alpha-Al2O3 in R-3c, Hf on Al's site next to a vacancy of Al, charge -3, spin 1/2, about C1 symmetry, nucleus: Al with 6 O at 1.83 to 1.99 Å, 2.92 Å from the atom with the most spin; DD-PBE0 on HSE06 geometries (remark: the isotropic part lacks core polarization); ²⁷Al isotropic hyperfine coupling constant: 16.8 MHz; b(²⁷Al) = (A∥ − A_iso)/2: 0.54 MHz
w-AlN, point defect Ir_Al, charge +1, spin 1/2, about C1 symmetry, nucleus: Al with 4 N at 1.87 to 1.92 Å, 3.17 Å from the atom with the most spin; HSE06 (remark: the isotropic part lacks core polarization); ²⁷Al isotropic hyperfine coupling constant: 19.2 MHz; b(²⁷Al) = (A∥ − A_iso)/2: 1.25 MHz